DFT results

crystal	system	theory	remark	result
free-standing (010) slab of polar orthorhombic (Pca21) HfO2 with 6 cation layers	c as the polar axis, biaxial strain of -3%, no adsorbates	r2SCAN+rVV10	not checked against measurements	mean Bader charge of the cations in cation layer 1, counted inward from the surface and averaged over the two faces 2.58 e; mean Bader charge of the cations in cation layer 2, counted inward from the surface and averaged over the two faces 2.64 e; mean Bader charge of the cations in cation layer 3, counted inward from the surface and averaged over the two faces 2.65 e
isolated slab with 8 metal-atom layers built from bulk P42/nmc ZrO2 in the (100) orientation	orientation given for a 3.6 × 3.6 × 5.2 Å bulk cell, 2×1 slab cell, adsorbate-free	r2SCAN+rVV10	not checked against measurements; the film left that phase as it relaxed, and what it became depends on the search	mean Bader charge of the cations in cation layer 1, counted inward from the surface and averaged over the two faces 2.61 e; mean Bader charge of the cations in cation layer 2, counted inward from the surface and averaged over the two faces 2.64 e; mean Bader charge of the cations in cation layer 3, counted inward from the surface and averaged over the two faces 2.66 e; mean Bader charge of the cations in cation layer 4, counted inward from the surface and averaged over the two faces 2.67 e